compound & space group & system & method & remark & result \\
\hline
Ni2Al3 & P-3m1 & Be migration by the vacancy mechanism, on Ni's site, paired with a vacancy of Ni & PBEsol on r2SCAN geometries & the same calculation in r2SCAN missed its lab check; the whole cell distorts, so it may depend on the cell's size; an upper bound & activation energy of diffusion at a fixed vacancy concentration 2.48 eV \\
silicon & Fd$\bar{3}$m & Ni on Si's site at the Frank partial of vacancy type, Burgers vector 1/3⟨111⟩, line along ⟨110⟩, fault plane (111), core structure: 5/7 ring, with every atom fourfold, one defect per 15.4 Å of line & HSE06 on r2SCAN geometries & not checked against measurements & most stable charge state at the dislocation core with the Fermi level at mid-gap 0.00 e; most stable charge state in the bulk with the Fermi level at mid-gap -1 e; (0/-2) transition level above the bulk valence band maximum for the defect at the dislocation core 0.84 eV; ε(+1/0) − E$_{VBM}$ in the bulk 0.12 eV; ε(0/-1) − E$_{VBM}$ in the bulk 0.57 eV; ε(-1/-2) − E$_{VBM}$ in the bulk 1.09 eV \\
the reaction Ir(CH2CHCH2)2* → Ir(CH2CHCH2)(CH2CHCH)* + H* on Ir(100) & - & - & RPBE//rev-vdW-DF2 & this method puts whole depositions too far uphill & surface reaction energy ΔE, each adsorbate in its own cell -0.52 eV \\
polar tetragonal (P4mm) PbTiO$_3$(001) slab between the (001) faces of two short-circuited platinum electrodes & - & 17 cation planes (PbO termination), fcc Pt in-plane strained to match the film, abrupt single-domain, top-side terminal cations entirely replaced by Ba & LDA on r2SCAN+rVV10 geometries & not checked against measurements & areal energy difference ΔE/A (polarised up minus polarised down) -0.19 J/m² \\
low-density amorphous structure of InGaZnO$_4$ at 5.24 grams per cubic centimetre & - & interstitial H (charge 0; as H on metal; nearest metals Zn at 1.7 Å, In at 2.2 Å, Zn at 2.5 Å, Ga at 2.8 Å and In at 3.1 Å) & HSE06 & not checked against measurements; a learned potential made the glass; the structure isn't a minimum in HSE06 & energy above the mean of the adjacent charge states, positive if this form is never stable, only the hydride counted at -1 2.45 eV \\
Si-C bond oxidation of Si(OH)$_2$F-CH$_2$SiH$_3$ (cluster model for SiC or SiCO) by aqueous HO$_2$⁻ & - & stepwise oxidative pathway, 1 M etchant, 3 added explicit waters & ωB97M-V/SMD//B3LYP-D4 & this method missed its lab check; probably too high, as this functional overestimates saddles with a long O-O bond & relative Gibbs free energy of transition state 2 vs. separated reactants, C–O bond forming, Si–C and O–O bonds breaking and H transfer, at 25 °C 110.4 kJ/mol \\
perovskite SrHfO$_3$ with 1 Bi and 1 Li both substituting for Sr per 8 formula units & - & lowest-energy configuration found, zero stress, space group Pm, pseudocubic axes with a ≤ b ≤ c & PBEsol & not checked against measurements; the cell is polar, so this may be a frozen ferroelectric's response; includes local shifts around the defects & ionic dipole moment per unit volume from formal charges 15.2 μC/cm² \\
Pca2₁ HfO$_2$ with Y on 6.25% and Nb on 6.25% of the cation sites & - & (001) layer under equibiaxial strain of +2%, one Hf$_{28}$Y$_2$Nb$_2$O$_{64}$ special quasi-random cell, domain-wall-free switching with interchange of spacer and polar sublayers & PBEsol & the same calculation in r2SCAN+rVV10 missed its lab check; real films switch at far lower fields & forward intrinsic coercive field (maximum-slope estimate from the switching path) 25.0 MV/cm; theoretical intrinsic coercivity from the steepest slope of the polarization-reversal path, backward 37.8 MV/cm \\
amorphous-phase SiO$_2$, θ(F) = 4.1 nm⁻² & - & etch step (*O)SiF3 + Cl2(g) → *OCl + SiClF3(g) (Cl2 breaking the last Si-O back bond; once the site has reacted with 1 HF), starting geometry around one Si atom: Si-F bonds of 1.56, 1.56 and 1.57 Å, Si-O bond of 1.60 Å, in a cell of 1.45 nm² & rev-vdW-DF2//r2SCAN+rVV10 & r2SCAN+rVV10 missed its lab check on barriers; a lower path may exist; one patch of a glass that a learned potential made; one site of one small amorphous model; the surface is metastable, as it has a lower form & intrinsic activation energy (relative to the adsorbed reactant) 2.98 eV; apparent activation barrier relative to the separated reactants 2.81 eV; transition-state energy relative to the adsorbed products 1.76 eV; overall energy barrier, desorption included (largest energy rise from any state to any later state) 2.98 eV \\
glassy GeSe$_2$ & - & one triplet O2 molecule, guest stationary in the most stable position of one cell, its centre 3.39 Å from the nearest atom of the empty glass, nearest guest–host pair O–Se at 3.38 Å & r2SCAN+rVV10 & a learned potential made the glass; the search can miss sites where the gas takes an electron or reacts & highest harmonic frequency of the guest (host atoms fixed) 1610 cm⁻¹; 2nd largest harmonic wavenumber of the guest species with the host immobilized 90 cm⁻¹; 3rd highest harmonic frequency of the guest (host atoms fixed) 80 cm⁻¹; 4th highest harmonic vibrational wavenumber of the guest in the rigid glass 70 cm⁻¹; 5th highest harmonic vibrational wavenumber of the guest in the rigid glass 40 cm⁻¹; 6th highest harmonic vibrational wavenumber of the guest in the rigid glass 40 cm⁻¹ \\
amorphous InGaZnO_x (In/Ga/Zn molar ratio 3/1/1) & - & O atom (neighbours Ga at 1.86 Å (which has 4 O), Zn at 2.06 Å (5 O), In at 2.34 Å (6 O), In at 2.48 Å (5 O)), melt-quench model no. 6, without defects, 1 eV smearing, energy calibration from the experimental ZnO peak position & r2SCAN with a full core hole & such values missed their lab check; a learned potential made the glass & O K-edge absorption onset at a cross section of 0.25 Mb 531.75 eV; O K-edge absorption centroid position in the 528–548 eV window 538.34 eV; X-ray absorption peak energy E$_p$ (O K edge, 1st of 3 peaks) 534.3 eV; O K-edge absorption peak energy (2nd of 3 peaks) 538.2 eV; E$_{peak}$ (O K-edge absorption, peak 3 of 3) 545.3 eV \\
gaseous SnCl2(OMe) & - & name: dichloro(methoxo)tin & G0W0@ωB97X-D3(BJ)//ωB97X-D3(BJ) & not checked against measurements & binding energy of occupied level 13 counted down from the HOMO, degenerate levels counted once 15.0 eV; binding energy of occupied level 14 counted down from the HOMO, degenerate levels counted once 15.6 eV; binding energy of occupied level 15 counted down from the HOMO, degenerate levels counted once 15.8 eV; binding energy of occupied level 16 counted down from the HOMO, degenerate levels counted once 17.0 eV; binding energy of occupied level 17 counted down from the HOMO, degenerate levels counted once 17.3 eV; binding energy of occupied level 18 counted down from the HOMO, degenerate levels counted once 22.4 eV \\